Computed values

Th₃AsN₃ (#148), C substitutional on N | the study of a defect (r2SCAN+rVV10, along one configuration coordinate) | defect's Huang-Rhys factor: 7.2 | room-temperature width of the acceptor's emission band: 0.262 eV
HgMg₂Se₃ (#9), As substitutional on Se | the study of a defect (r2SCAN+rVV10, along one configuration coordinate) | defect's Huang-Rhys factor: 14.9 | room-temperature width of the acceptor's emission band: 0.35 eV
Al₂CaBr₈ (#12), Be substitutional on Al | the study of a defect (r2SCAN+rVV10, along one configuration coordinate) | defect's Huang-Rhys factor: 41.3 | room-temperature width of the acceptor's emission band: 0.625 eV
CoBiC₃O₃ (#141), Pb substitutional on Bi | the study of a defect (r2SCAN+rVV10, along one configuration coordinate) | defect's Huang-Rhys factor: 3.7 | room-temperature width of the acceptor's emission band: 0.43 eV
ordered Sc₀.₂₅Al₀.₇₅N (#8), C substitutional on N | the study of a defect (r2SCAN, along one configuration coordinate) | defect's Huang-Rhys factor: 9.9 | room-temperature width of the acceptor's emission band: 0.541 eV